Calculated properties

When a bromine dopant on a tellurium site in ordered PtSe1.5Te0.5 (P2/m, #10) (site fraction 1/4) is calculated with HSE06, the average DOS within approximately ±0.4 eV of the Fermi level is 0.251 states/eV per atom. When Fe5Co6Ge (Immm, #71) is calculated with r2SCAN, the average DOS within approximately ±0.4 eV of the Fermi level is 0.371 states/eV per atom, the spin polarisation of the electronic states near the Fermi level is -24.14 % and the largest atomic spin magnetic moment is 3.150 μB. When a neutral missing nickel atom (next to 2 Co and 10 Ni) in CoNi7 (Fm-3m, #225) (periodic cell with 32 atoms) is calculated with r2SCAN, the average DOS within approximately ±0.4 eV of the Fermi level is 1.093 states/eV per atom, the spin polarisation of the electronic states near the Fermi level is -74.19 %, the total spin magnetic moment of the cell is 26.96 μB and the largest atomic spin magnetic moment is 2.029 μB. We ran OFR2 on Ta3W2N5 (P-6m2, #187) and found that its average DOS within approximately ±0.4 eV of the Fermi level is 0.366 states/eV per atom.